DFT results

Calculations on Li1 O4 Sc1 Zn2 [I4̄2m] (keeping the LiZn₂GaO₄ lattice) with PBEsol yield an average nearest-neighbour interatomic distance of 1.932 Å and an average distance from the Sc site to its 4 nearest neighbors of 1.965 Å.
With r²SCAN, we obtain for CoAu2In2 [P-3m1] a formation enthalpy of -0.01 eV atom⁻¹.
With r²SCAN, we obtain for La6 Pb2 Si1 [Amm2] an average volume per atom of 32.6 Å³ per atom.
Calculations on radium oxide [P6₃/mmc] with r²SCAN yield an onset of the high-absorption region (α ≥ 10/μm) of 3.877 eV, a reflectance at 589 nm of 13.81 %, a real part of the complex refractive index at 589 nm of 2.183, an absorption index k at 589 nm of 0.000, a real part of the complex refractive index at 193 nm of 2.167 and an absorption index k at 193 nm of 1.152.